{"formula": "monoclinic HfO₂(001)/amorphous SiO₂ stack", "case": "Si atom (bonded to 3 O at 1.67 to 1.74 Å and 1 Hf at 2.82 Å; 1.3 Å from the defect's centre; 0.7 Å into the amorphous SiO2 from the interface) at an O vacancy (charge 0; 0.6 Å into the amorphous SiO2 from the interface) in a stack", "xc": "r²SCAN ΔSCF on HSE06 geometries", "remark": "atoms' shifts narrowly missed their lab check; one small model of the interface; the frozen core made Si's shifts 12% too large in test molecules", "core-level Si 2p binding-energy shift (relative to the mean line inside the amorphous SiO2 without the defect) [eV]": -2.31}
{"formula": "orthorhombic Hf0.5Zr0.5O2(100) on amorphous SiO2", "case": "Si atom (bonded to 3 O at 1.62 to 2.17 Å and 1 H at 1.64 Å; bonded to the added H; 0.2 Å into the amorphous SiO2 from the interface) at an O vacancy with added 2 H (charge -2; 0.1 Å into the amorphous SiO2 from the interface) in a stack", "xc": "r²SCAN ΔSCF on HSE06 geometries", "remark": "atoms' shifts narrowly missed their lab check; one small model of the interface; the alloy is an ordered stand-in; the frozen core made Si's shifts 12% too large in test molecules", "core-level Si 2p binding-energy shift (relative to the mean line inside the amorphous SiO2 without the defect) [eV]": -2.58}
{"formula": "SiO2 on Si(001)", "case": "Si atom (bonded to 1 H at 1.61 Å and 3 Si at 2.33 to 2.38 Å; bonded to the added H; 2.2 Å into the Si from the interface) at B on Si's site with added H (charge 0; 3.5 Å into the Si from the interface) in a stack", "xc": "HSE06 ΔSCF", "remark": "atoms' shifts narrowly missed their lab check; one small model of the interface; the frozen core made Si's shifts 12% too large in test molecules", "core-level Si 2p binding-energy shift (relative to the mean line inside the Si without the defect) [eV]": 0.74}
{"formula": "4H-SiC", "sg": "P6₃mc, #186", "case": "P-Mg pair (P_C–Mg_Si), 4H polytype, charge -1, on the C site with 4 Si at 1.89 Å and the Si site with 4 C at 1.88 to 1.89 Å, atom: Si with 3 C at 1.86 to 1.88 Å and 1 P at 2.12 Å, 2.1 Å from the defect", "xc": "PBEsol ΔSCF on r²SCAN geometries", "remark": "such values missed their lab check; the frozen core may make Si's shifts 10 to 20% too large", "core-level Si 2p binding-energy shift (relative to the same site in the perfect crystal) [eV]": -0.46, "core-level Si 2p binding-energy shift (relative to the mean over Si's sites in the perfect crystal) [eV]": -0.44}
{"formula": "Si4O5N2 on Si(001)", "case": "Si atom (bonded to 1 H at 1.48 Å, 1 N at 1.71 Å and 2 Si at 2.32 to 2.33 Å; bonded to the added H; 1.3 Å into the Si from the interface) at interstitial H (charge +1; 0.1 Å into the Si from the interface) in a stack", "xc": "r²SCAN ΔSCF on HSE06 geometries", "remark": "atoms' shifts narrowly missed their lab check; one small model of the interface; includes a wider rearrangement of the stack; atoms move off their sites; the frozen core made Si's shifts 12% too large in test molecules", "core-level Si 2p binding-energy shift (relative to the mean line inside the Si without the defect) [eV]": 0.83}
{"formula": "SiO2 on the polar faces of GaN", "case": "Si atom (bonded to 3 O at 1.60 to 1.72 Å and 1 N at 1.73 Å; 1.5 Å from the defect's centre; 1.0 Å into the amorphous SiO2 from the interface at the N face (000-1) of GaN) at an O vacancy (charge +2; 1.7 Å into the amorphous SiO2 from the interface at the N face (000-1) of GaN) in a stack", "xc": "HSE06 ΔSCF", "remark": "atoms' shifts narrowly missed their lab check; one small model of the interface; atoms move off their sites; the frozen core made Si's shifts 12% too large in test molecules", "core-level Si 2p binding-energy shift (relative to the mean line inside the amorphous SiO2 without the defect) [eV]": 1.41}
{"formula": "SiO₂ (nitrided) on SiC (4H polytype, polar planes)", "case": "Si atom (bonded to 4 O at 1.59 to 1.66 Å; 2.4 Å from the defect's centre; 3.1 Å into the amorphous SiO2 from the interface at the C face (000-1) of 4H-SiC) at an O vacancy (charge +1; spin moment 1 μB; 5.4 Å into the amorphous SiO2 from the interface at the C face (000-1) of 4H-SiC) in a stack", "xc": "HSE06 ΔSCF", "remark": "atoms' shifts narrowly missed their lab check; one small model of the interface; the mean of any spin-split line; the carrier is trapped on other atoms nearby; the frozen core made Si's shifts 12% too large in test molecules; includes this model's interface dipole", "core-level Si 2p binding-energy shift (relative to the mean line inside the 4H-SiC without the defect) [eV]": 2.66}
{"formula": "amorphous SiO₂/monolayer MoS₂ stack", "case": "Si atom (bonded to 3 O at 1.63 to 1.65 Å and 1 Si at 2.43 Å; 1.4 Å from the defect's centre; 7.1 Å into the amorphous SiO2 from the interface) at an O vacancy (charge 0; 7.6 Å into the amorphous SiO2 from the interface) in a stack", "xc": "r²SCAN ΔSCF on HSE06+D3(BJ) geometries", "remark": "atoms' shifts narrowly missed their lab check; one small model of the interface; the frozen core made Si's shifts 12% too large in test molecules", "core-level Si 2p binding-energy shift (relative to the same atom without the defect) [eV]": -0.70}